Computed values

Ca on Mg's site in MgZn3Se4 [P-43m] (an ordered alloy) was studied in DD-RSH-CAM, where its nearest-neighbor Ca-Se distance (charge state 0) equals 2.73 Å and its distance of the Ca atom from the lattice site, charge 0 equals 0.01 Å.